Calculated properties

WCo5 (Cmmm, orthorhombic)
functional: PET-OMat-S (machine-learned potential)
enthalpy of formation: 0.0 eV per atom